HSE06 on r2SCAN+rVV10 geometries predicts that perovskite CaTiO3:Nd,Al (2 Nd_Ca + 2 Al_Ti per 8 f.u.) (single SQS cell, no applied stress, Pm space group) (remark: not checked against measurements; 4f levels left out) has a theoretical VBM–CBM gap of 3.75 eV.

HSE06 on r2SCAN+rVV10 geometries predicts that polar orthorhombic Hf0.5Zr0.5O2 whose cation sites are 6.25% Al and 6.25% Gd, with 3.12% of the O sites vacant to compensate (stress-free, single Hf14Zr14Al2Gd2O62 special quasirandom structure, lowest-barrier path found without constraints for polarization reversal in 32 formula units) (remark: 4f levels left out) has a theoretical VBM–CBM gap (at the transition state) of 5.50 eV.

HSE06 on r2SCAN+rVV10 geometries predicts that Cr-doped polar orthorhombic Hf0.5Zr0.5O2 (Pca2₁) with Cr on 12.5% of cation sites and charge-compensating vacancies on 3.12% of O sites (no applied stress, one SQS realization with cell contents Hf14Zr14Cr4O62) (remark: not checked against measurements) has a theoretical VBM–CBM gap (counting any defect levels) of 3.94 eV.

r2SCAN+rVV10 gives AlN in the layered hexagonal phase constrained to stay flat, with As replacing 2.08% of the anions (fully relaxed Al48N47As supercell) (remark: the same calculation in HSE06 missed its lab check) a theoretical VBM–CBM gap (counting any defect levels) of 3.53 eV.